Computed values

Within transition-state theory on rev-vdW-DF2//r2SCAN+rVV10, the reaction Al(CH3)3(g) → Al(CH3)2* + CH3* (dissociative adsorption; Al(CH3)2 goes to the Ge rest atom and CH3 to the Ge adatom) at an adatom and the nearest rest atom (bare Ge and bare Ge) on clean germanium (111) surface with a 2×2 array of adatoms (lateral cell area of 1.66 nm²) (remark: r2SCAN+rVV10 missed its lab check on barriers) is found to have a log10 of the rate constant of crossing the barrier in s⁻¹ (from the adsorbed state, 300 °C) of 8.9, a log10 of the rate constant of crossing the barrier in s⁻¹ (from the adsorbed state, 400 °C) of 9.4 and a log10 of the rate constant of crossing the barrier in s⁻¹ (from the adsorbed state, 500 °C) of 9.8.

OH⁻ attack on Si(OH)3-F in water leading to Si–F cleavage (with 6 extra explicit water molecules and 1 M etchant, via an associative route) was studied in ωB97M-V/SMD//B3LYP-D4 (remark: this method missed its lab check), where its gas-phase electronic part of the Gibbs energy barrier at 25 °C equals 37.8 kJ/mol, its continuum solvation part of the Gibbs energy barrier at 25 °C equals 17.8 kJ/mol, its zero-point part of the Gibbs energy barrier at 25 °C equals -4.3 kJ/mol, its thermal enthalpy part of the Gibbs energy barrier at 25 °C equals -4.9 kJ/mol and its entropic (-TΔS) part of the Gibbs energy barrier at 25 °C equals 12.2 kJ/mol.